DFT results

crystal; case; theory; remark; stable charge with the Fermi level at the VBM of Al0.25Ga0.75N [e]; stable charge with the Fermi level at the CBM of Al0.25Ga0.75N [e]
V_N–2H complex near the interface of SiO₂ on the polar Al₀.₂₅Ga₀.₇₅N faces; cation-polar (0001) Al₀.₂₅Ga₀.₇₅N/SiO₂ interface #1, site 1.3 Å into Al₀.₂₅Ga₀.₇₅N; HISS; "one site in one model; shallow levels aren't counted; the passivant doesn't stay bonded at the defect; the defect moves or rebonds away from this site; includes a wider rearrangement of the stack; its depth differs with its charge"; 3; -1
an N vacancy near the interface of Si3N4 on the polar faces of Al0.25Ga0.75N; 5.0 Å into the amorphous Si3N4 from interface 1, the metal face, (0001), of Al0.25Ga0.75N against Si3N4, at a site bonded to 3 Si; TASK; "one site in one model; shallow levels aren't counted; includes a wider rearrangement of the stack; its rebonding leaves an atom further out short of a bond"; 3; -1